DFT results

Zr$_{6}$Ni$_{2}$N in C2/m, no. 12 by r2SCAN → volume 18.0 Å³ per atom
LaSnBi in Cmcm, no. 63 by rev-vdW-DF2 → density 8.36 g/cm³, energy above competing phases 3 meV/atom, states at Fermi level 0.40 per eV per atom
Sc$_{6}$S$_{5}$ in C2/m, no. 12 by PBEsol → density 3.60 g/cm³, energy above competing phases -6 meV/atom, states at Fermi level 0.41 per eV per atom
BiInS$_{2}$ in Cmcm, no. 63 by r2SCAN → net magnetic moment 0.00 μB per atom
MnFeB$_{2}$ in Pmc2$_{1}$, no. 26, (112) facet by r2SCAN → surface energy 2.41 J/m²
SrMg$_{2}$Bi$_{2}$ in P-3m1, no. 164 by r²SCAN+rVV10, at 300 K with vibrations → volume at 300 K with vibrations by r2SCAN 32.08 Å³ per atom
GaSiO$_{3}$ in C2/c, no. 15, non-spin-polarized by r2SCAN → shear modulus 62.2 GPa, Young's modulus 161 GPa
Zr$_{3}$Ti$_{2}$Si$_{3}$ in P6$_{3}$/mcm, no. 193 by r2SCAN → volume 17.5 Å³ per atom
Mn$_{12}$Fe$_{17}$ in Fmm2, no. 42, (010) facet by r2SCAN → surface energy 1.68 J/m²
CsHPO3F in P-1 by diffusion Monte Carlo on cohesion (with LDA's fixed nodes, against r²SCAN) → correction by diffusion Monte Carlo to the cohesive energy -0.01 eV per atom
HfNi$_{5}$ in F-43m, no. 216 by r²SCAN, harmonic → lowest optical phonon at Γ (negative if imaginary) by r2SCAN 107 cm⁻¹, highest phonon at Γ without the LO shift by r2SCAN 410 cm⁻¹, lowest phonon among the waves that double the cell (negative if imaginary) by r2SCAN 85 cm⁻¹, most imaginary phonon (negative, or 0 if there is none) by r2SCAN 0 cm⁻¹, top of the phonon spectrum by r2SCAN 410 cm⁻¹, mean phonon frequency by r2SCAN 187 cm⁻¹
Ni2GeO4 in Fd-3m, gap: HSE06, wavelength: 589, thickness: 500 by an independent-particle absorption spectrum (r²SCAN+U, shifted to HSE06's gap) → computed height of the onset of absorption above the band gap 0.89 eV, refractive index at 589 nm 2.03, birefringence at 589 nm 0.007
AlSiTe in R-3m, no. 166 by G₀W₀@r²SCAN, before the exciton → computed band gap by G0W0, before the exciton 2.06 eV
Nd$_{2}$Ti$_{3}$O$_{8}$Cl$_{2}$ in Pbcn, no. 60 by HSE06 (remark: 4f levels left out) → computed band gap 4.66 eV
Ca2Cu2Si in C2/c, (110) surface by r2SCAN → surface energy 0.82 J/m²
Cs2MoS4 in Pnma by r²SCAN+rVV10 → formation energy -1.19 eV per atom
L10 MnPd in P4/mmm by LDA → lead of the lowest order, collinear or not, over parallel spins 311 meV per magnetic atom
Tl$_{2}$VF$_{6}$ in I4/mmm, no. 139 by r2SCAN (remark: the magnetic order is undecided) → largest atomic moment 0.76 μB, magnetisation 0.08 T
BaPd$_{2}$InSn in P4/nmm, no. 129 by r2SCAN → density 7.87 g/cm³, energy above competing phases 6 meV/atom, cohesive energy 3.90 eV/atom, states at Fermi level 0.64 per eV per atom
YMnAl in Imma by r2SCAN → bulk modulus 70 GPa
Ca$_{6}$ZrSe$_{8}$ in Fm-3m, no. 225 by r²SCAN+rVV10 → density 3.98 g/cm³, energy above competing phases 12 meV/atom, cohesive energy 4.90 eV/atom
HfMnSb$_{2}$ in P-3m1, no. 164 by r2SCAN → volume 23.4 Å³ per atom
H-phase Ti$_{2}$AlN, (0001) facet by r2SCAN → surface energy 2.37 J/m²
LaCo$_{2}$Ga in Pmma, no. 51 by PBEsol → bulk modulus 87 GPa
La$_{2}$Co$_{2}$Ag in P4/mbm, no. 127 by r2SCAN → bulk modulus 49 GPa
LuMg$_{2}$Cr$_{3}$S$_{8}$ in R-3m, no. 166 by r2SCAN → volume 19.9 Å³ per atom
HfZr$_{5}$N$_{4}$ in C2/m, no. 12 by r2SCAN → shear modulus 95 GPa, Young's modulus 246 GPa
CuAlTeSe in Cc, no. 9 by r2SCAN → electronic permittivity by r2SCAN 7.88
Y2AuP in Cmcm by r2SCAN → net magnetic moment 0.00 μB per atom
CaMnGeO$_{4}$ in Pnma, no. 62 by r²SCAN+U → shear modulus 46 GPa, Young's modulus 120 GPa
Tl$_{2}$SnSb$_{2}$S$_{6}$ in P-3, no. 147 by r²SCAN+rVV10 → bulk modulus 36 GPa
ZnBeTe2 in P-4m2 by r²SCAN+rVV10 → computed band gap 2.02 eV